- TiTaRu4Al2 (P4/mmm, #123): LAK N(E) within ~0.2 eV of EF 0.596 states/eV per atom
- FeCoB2 (Imm2), on the lattice of FeRuB2: DFT (PBEsol) N(E) within ~0.2 eV of EF 0.698 states/eV per atom, mean Fermi velocity ⟨vF⟩ 2.187 10⁵ m/s, spin polarization ratio near the Fermi energy 2.05 %, largest single-site spin moment (m_max) 0.268 Bohr magnetons